Within transition-state theory on r²SCAN+rVV10, the reaction Ru(tmm)(CO)3 → Ru(tmm)(CO)2* + CO (Ru(tmm)(CO)3 = tricarbonyl(trimethylenemethane)ruthenium) at a full inhibitor layer of acetic acid (bound by AcOH + OH* → C2H3O2* + H2O; 4.1 per nm²) on amorphous MoO3, OH coverage 4.1 nm⁻² (native MoOx model) (1.46 nm² cell, gas at 10 Pa) (remark: not checked against measurements; a structure isn't fully relaxed; from a constrained structure, not a true saddle; one patch of a glass that a learned potential made; the reference layer relaxed to a lower form; with estimated vibrations) is found to have a Arrhenius activation energy of the reaction from the adsorbed state (250 °C) of 1.77 eV, a log10 of the prefactor of the reaction from the adsorbed state in s⁻¹ (250 °C) of 13.5, a log10 of the rate constant of the reaction from the adsorbed state in s⁻¹ (250 °C) of -3.6 and a log10 of the reverse rate constant in s⁻¹ (250 °C) of 6.7.
A surface Si atom (bonded to O and 2 C, and to O of the adsorbate; 1.4 Å below the adsorbate-free surface's top heavy atom) beside reacted EtCOOH (turned into C4H9O2 (with CH3 from the slab, on Si)) on trimethylsilylated α-cristobalite SiO2(101) (2.4 OSiMe3/nm², 2.4 OH/nm²) (coverage 0.61 per nm²) was studied in r²SCAN+rVV10 (remark: one of several forms of this termination; other products may be lower), where its bond length Si-O equals 1.66 Å, its shortest bond length Si-C equals 1.85 Å, its longest bond length Si-C equals 1.86 Å and its bond length Si-O (to the adsorbate) equals 1.64 Å.
The reaction MoOF5* + H2 → MoHF5(OH)* on amorphous Al2O3 with 7.2 OH per nm², carrying the product of MoF6 → MoF5* + F* (with one of the surface's O pulled off it and onto the Mo in the product's settled form, so that the unit has no bond to the surface) (1.11 nm² cell) was studied in rev-vdW-DF2//r²SCAN+rVV10 (remark: not checked against measurements; one patch of a glass that a learned potential made; the precursor's own reaction is doubtful; the slab has a lower form), where its activation barrier (from the adsorbed state) equals 2.27 eV, its transition-state energy (relative to the separated reactants) equals 2.18 eV and its reaction energy (from the separated reactants to the adsorbed products) equals 1.26 eV.
An O atom (neighbours Ga at 1.82 Å (which has 4 O), Zn at 1.92 Å (4 O), In at 2.15 Å (4 O); 2.68 Å from the defect) at an O vacancy (charge +2; the missing O was bonded to 2 Ga and 1 Zn; nearest metals Zn at 2.6 Å, Ga at 3.0 Å, Zn at 3.1 Å, Ga at 3.1 Å and In at 3.1 Å) in amorphous In-Ga-Zn oxide (In:Ga:Zn = 1:1:4) was studied in HSE06 on r²SCAN geometries (remark: such values missed their lab check; a learned potential made the glass; includes a lasting rearrangement of the glass), where its quadrupole coupling C_Q of ¹⁷O equals 4.82 MHz and its field-gradient asymmetry η equals 0.29.
An O atom (bonded to 1 In, 1 Ga and 2 Zn; 3.78 Å from the defect) at interstitial H (charge -1; as a hydroxyl; nearest metals Zn at 2.3 Å, Zn at 2.6 Å, Zn at 2.6 Å, In at 2.7 Å and Zn at 2.9 Å) in InGaZnO4 (amorphous, quench rate = 3 K/ps) was studied in r²SCAN (remark: not checked against measurements; a learned potential made the glass; metals trap two of the electrons, and in HSE06 such forms are almost never as stable as charge +1; includes a lasting rearrangement of the glass; without the cell's charged background, about 0.2 eV higher per unit of positive charge; with the core hole its sign may differ), where its initial-state O 1s binding-energy shift (relative to its element's mean in the defect-free film) equals -0.05 eV and its initial-state O 1s binding-energy shift (relative to the same atom without the defect) equals -0.03 eV.
the gas-phase reaction GaH3(PMe3) → GaH3 + PMe3 was studied in ωB97M(2)//PBE0-D3(BJ) (remark: this method missed its lab check), where its bond dissociation enthalpy at 298 K equals 97.7 kJ/mol.
an O vacancy near the interface of amorphous Al2O3 on bixbyite In2O3(001) (2.5 Å into the bixbyite In2O3 from interface 2, total charge 0, reaction: the O vacancy + H2 → 2 H on its cations) was studied in RPBE (remark: one path at one site in one model; not checked against measurements), where its energy of the initial state relative to the neutral site alone and H2 in the gas equals 1.51 eV, its energy of the transition state relative to the neutral site alone and H2 in the gas equals 2.01 eV and its energy of the final state relative to the neutral site alone and H2 in the gas equals 0.96 eV.
Within LC-ωPBE-D3(BJ)/SMD//B3LYP-D4, Si–N bond cleavage by aqueous OH⁻ in the silicon nitride cluster model Si(NH2)2(OH)-NHSiH3 (3 further explicit waters, etchant at 1 mol/L, an alternative to the lowest path found, associative path) (remark: this method missed its lab check; ωB97M-V's Si-N barriers are far below those from measured etch rates) is found to have a Gibbs energy barrier at 25 °C (largest rise from the reactants or any minimum reached first) of 60.1 kJ/mol.
the gas-phase dissociative electron attachment e⁻ + InBr3(SMe2) → InBr2(SMe2)⁻ + Br was studied in r²SCAN-D4//ωB97X-D3(BJ) (remark: not checked against measurements), where its thermochemical threshold energy at 0 K equals 0.65 eV.
O vacancy with 2 added H atoms near the amorphous HfO2/amorphous In2O3 interface (1.0 Å into the amorphous HfO2 from interface 1) was studied in HSE (remark: one site in one model; a lower structure may be missing; the passivant doesn't stay bonded at the defect; not checked against measurements), where its passivation reaction energy (negative if exothermic) exchanging atoms with H2 molecules (Fermi level at mid-gap of amorphous In2O3) equals -3.75 eV.
Within HSE, nonstoichiometric wurtzite-type Zn0.67Mg0.33O in which 4.17% of the oxygen positions are left empty and uncompensated (stress-free, one quasi-random Zn32Mg16O46 cell) (remark: not checked against measurements) is found to have an electromechanical coupling kt² of 9.8 %.
Within r²SCAN+rVV10, polar Pca2₁ Hf0.5Zr0.5O2 containing Yb on 18.8% of cation sites together with compensating O-site vacancies on 4.69% of O sites (stress-free, one quasi-random Hf13Zr13Yb6O61 cell) (remark: the polar phase is strongly distorted) is found to have a mean Bader charge of Yb of 2.22 e, a mean Bader charge of Hf of 2.72 e, a mean Bader charge of Zr of 2.68 e and a mean Bader charge of O of -1.37 e.
the reaction Ru(EtCp)(dmpd)* + H* → Ru(EtCp)* + Hdmpd* on Ru(10-15) (Hdmpd: 2,4-dimethyl-1,3-pentadiene, dmpd: 2,4-dimethylpentadienyl) was studied in RPBE//rev-vdW-DF2 (remark: the barrier may be far too high, as the path may not begin at the reactant's lowest pose; only an estimate, as no saddle converged), where its activation barrier from the separately adsorbed reactants equals 2.02 eV.
The reaction O-[C3H9Si]* + Hf(NEtMe)4 → O-Hf(NEtMe)3* + [C3H9Si]NEtMe (Hf(NEtMe)4 = tetrakis(ethylmethylamido)hafnium) at a full inhibitor layer of (dimethylamino)trimethylsilane (bound by SiMe3(NMe2) + H* → SiC3H9* + C2H7N; 2.5 per nm²) on amorphous HfO2 with 6.7 OH per 100 Å² of surface (1.19 nm² cell) was studied in r²SCAN+rVV10 (remark: not checked against measurements; one patch of a glass that a learned potential made), where its transition-state energy (relative to the separated reactants) equals 2.22 eV, its activation barrier (from the adsorbed state) equals 3.19 eV, its reaction energy (from the separated reactants to the adsorbed products) equals 0.16 eV and its reaction energy (from the separated reactants to the separated products) equals -0.58 eV.
Within r²SCAN ΔSCF on r²SCAN+rVV10 geometries, a surface O atom (bonded to 3 Mo, and to Si of the adsorbate; 0.3 Å above the adsorbate-free surface's top heavy atom) beside reacted SiH4 (split into SiH3 (on O) and H (on Mo)) on half-monolayer (2×1) phase of O in triply coordinated sites on Mo(110) (coverage 0.89 per nm²) (remark: its lab check passed, but had no case like this; other products may be lower) is found to have a core-level O 1s binding energy (from the Fermi level, calibrated to one measured line) of 531.66 eV.
the reaction Al(iPr-amd)(CH3)* → Al(CH3)* + iPr-amd* on Cu(111) (iPr-amd: N,N'-diisopropylacetamidinate) was studied in rev-vdW-DF2 (remark: the saddle has no imaginary mode on a rigid slab), where its Al-N distance in the transition state (breaking bond) equals 3.24 Å, its net Bader charge on the adsorbate in the transition state equals 0.45 e and its zero-point correction to the forward barrier equals -0.03 eV.